Ca3In4Sn (I4/mcm) | r²SCAN+rVV10 | average volume per atom 28 Å^3/atom